Computed values

With r2SCAN+rVV10, we obtain for a Pca2_1 ZrO2 (011) slab in vacuum (12 cation layers) (polar axis c, with 3 H2O taken up on each face and 1 × (H⁺ taken off on the positive face and H⁺ added on the negative face) per 38 Å² cell) (remark: not checked against measurements) a surface stress f along the 5.27 Å cell axis (f > 0 for tension) of -0.47 N/m, a surface stress τ transverse to the 5.27 Å unit-cell edge (τ > 0 tensile) of 0.90 N/m and an abs. shear surface stress (along the 5.27 Å cell axis) of 0.07 N/m.